Simulation summary

copper (space group Fm3̄m, no. 225), uniaxial strain ⊥ (111), zero transverse strain; DFT (r2SCAN) (remark: past the first instability in r2SCAN); E_strain at tensile strain ε = 15% 152.6 meV per atom
gas-phase reaction Ru(C2H5)Cp(CO)2 + Si(OH)(OSiH3)3 → Ru(OSi(OSiH3)3)Cp(CO)2 + C2H6, second reactant: a molecular model of a lone silanol; surface modeled: silica; PBE0-D3(BJ)//ωB97X-D3(BJ) (remark: not checked against measurements; a lower saddle may exist); singlet TS enthalpy at 298 K with respect to the isolated reactants (step 1 of 2) 116.1 kJ mol⁻¹